DFT results

Calculations on orthorhombic Mn$_2$Pt$_3$Au$_3$ [Pmmm, orthorhombic] with r2SCAN meta-GGA (remark: without LO-TO splitting) yield a highest-frequency Γ mode without LO–TO splitting of 194 cm-1.

With vdW-DF2, we obtain for InAl5PSb5 [P3m1] (remark: without LO-TO splitting) a highest-frequency Γ mode without LO–TO splitting of 386 cm-1.

Calculations on tetragonal MgFe$_2$B$_2$ [I4/mmm, tetragonal] with r2SCAN meta-GGA (remark: not the ground state; doubtful; without LO-TO splitting) yield a highest-frequency Γ mode without LO–TO splitting of 593 cm-1.

With MACE-MPA-0 (machine-learned potential), we obtain for cubic CrFe$_3$Se$_4$ [P-43m, cubic] (remark: without LO-TO splitting) a highest-frequency Γ mode without LO–TO splitting of 217 cm-1.

With DFT-LDA, we obtain for NaAlAsH [P63mc] (remark: without LO-TO splitting) a highest-frequency Γ mode without LO–TO splitting of 1626 cm-1.

Calculations on hexagonal Cu$_2$VGaO$_4$ [P-6m2, hexagonal] with MACE-MPA-0 (machine-learned potential) (remark: without LO-TO splitting) yield a highest-frequency Γ mode without LO–TO splitting of 653 cm-1.

With MACE-MPA-0 (machine-learned potential), we obtain for trigonal Sr$_3$PbSn$_2$O$_9$ [P-3m1, trigonal] (remark: without LO-TO splitting) a highest-frequency Γ mode without LO–TO splitting of 743 cm-1.

Calculations on cubic FeCu$_7$ [Fm-3m, cubic] with MACE-MPA-0 (machine-learned potential) (remark: without LO-TO splitting) yield a highest-frequency Γ mode without LO–TO splitting of 240 cm-1.

Calculations on hexagonal Hf$_3$Zr$_3$PtSb$_2$ [P-62m, hexagonal] with PET-OMat-S (machine-learned potential) (remark: without LO-TO splitting) yield a highest-frequency Γ mode without LO–TO splitting of 191 cm-1.

With SevenNet-0 (machine-learned potential), we obtain for monoclinic Li$_4$Pb$_2$S$_5$O [Cm, monoclinic] (remark: without LO-TO splitting) a highest-frequency Γ mode without LO–TO splitting of 396 cm-1.

Calculations on trigonal ScSnIO$_6$ [P312, trigonal] with MACE-MPA-0 (machine-learned potential) (remark: without LO-TO splitting) yield a highest-frequency Γ mode without LO–TO splitting of 602 cm-1.

Calculations on ScGa2Al4P7 [Imm2] with PET-OMAD-S (machine-learned potential) (remark: without LO-TO splitting) yield a highest-frequency Γ mode without LO–TO splitting of 467 cm-1.

With MACE-MPA-0 (machine-learned potential), we obtain for cubic LiLuPdGe [F-43m, cubic] (remark: without LO-TO splitting) a highest-frequency Γ mode without LO–TO splitting of 390 cm-1.

With AM05, we obtain for rhombohedral CsS$_3$Cl [R3m, rhombohedral] (remark: without LO-TO splitting) a highest-frequency Γ mode without LO–TO splitting of 503 cm-1.

Calculations on tetragonal Pt$_8$Ag [I4/mmm, tetragonal] with SevenNet-l3i5 (machine-learned potential) (remark: without LO-TO splitting) yield a highest-frequency Γ mode without LO–TO splitting of 162 cm-1.

Calculations on tetragonal BaAgCuPb$_2$ [P4/nmm, tetragonal] with HSE06 hybrid DFT (remark: without LO-TO splitting) yield a highest-frequency Γ mode without LO–TO splitting of 143 cm-1.

With r2SCAN meta-GGA, we obtain for SnCdS2 [P-3m1] (remark: without LO-TO splitting) a highest-frequency Γ mode without LO–TO splitting of 244 cm-1.

With r²SCAN+D3(BJ), we obtain for triclinic C$_{14}$H$_{10}$In$_2$Cl$_4$O$_4$ [P-1, triclinic] (remark: without LO-TO splitting) a highest-frequency Γ mode without LO–TO splitting of 3204 cm-1.

With DFT (PBEsol), we obtain for tetragonal MgMnGe [P4/nmm, tetragonal] (remark: without LO-TO splitting) a highest-frequency Γ mode without LO–TO splitting of 296 cm-1.

With PET-MAD-S 1.6 (machine-learned potential), we obtain for tetragonal Ag$_3$ScGa$_2$Se$_6$ [I-4, tetragonal] (remark: without LO-TO splitting) a highest-frequency Γ mode without LO–TO splitting of 295 cm-1.

Calculations on tetragonal Ni$_3$Mo$_2$Al [P4/mmm, tetragonal] with DFT (PBEsol) (remark: without LO-TO splitting) yield a highest-frequency Γ mode without LO–TO splitting of 333 cm-1.

With HSE06 hybrid DFT, we obtain for TlAlF6 [R-3] (remark: without LO-TO splitting) a highest-frequency Γ mode without LO–TO splitting of 631 cm-1.

With PET-OMat-S (machine-learned potential), we obtain for tetragonal Ti$_8$NiHg$_3$ [P4/mmm, tetragonal] (remark: without LO-TO splitting) a highest-frequency Γ mode without LO–TO splitting of 288 cm-1.

With SevenNet-l3i5 (machine-learned potential), we obtain for tetragonal V$_6$WNb [P4/mmm, tetragonal] (remark: without LO-TO splitting) a highest-frequency Γ mode without LO–TO splitting of 253 cm-1.